At the HSE06 level, MoCo6Ga (P4/mmm) (remark: doubtful: the reference from which the result counts may be unsound) shows an enthalpy of formation of 0.5 eV/atom. According to LDA, tetragonal NbIrAl$_2$ (P4/mmm, #123) has an enthalpy of formation of -0.6 eV/atom. At the mBEEF level, monoclinic SrSiNb$_2$O$_8$ (C2/m, #12) shows an enthalpy of formation of -3.0 eV/atom. At the PBEsol level, monoclinic Sc$_2$YN$_3$ (P2$_1$/m, #11) shows an enthalpy of formation of -2.0 eV/atom.